Computed values

Calculations on a gold-for-silicon substitution in 4H-SiC (4H polytype, neutral defect on the hexagonal Si site with 3 unpaired electrons) with PBEsol (partly with r2SCAN force constants) + T-matrix (remark: not checked against measurements; leaves out scattering by the defect's spin or reorientation; from a small supercell, whose images affect the defect strongly) yield a first (lowest) phonon-scattering resonance frequency, from phase shifts, whether sharp or broad of 2.8 THz. With r2SCAN + T-matrix, we obtain for chlorine at a substitutional site in cubic diamond (C) (q = -1, spin state 2S = 2) (remark: not checked against measurements; leaves out scattering by the defect's spin or reorientation) a first (lowest) phonon-scattering resonance frequency, from phase shifts, whether sharp or broad of 9.4 THz.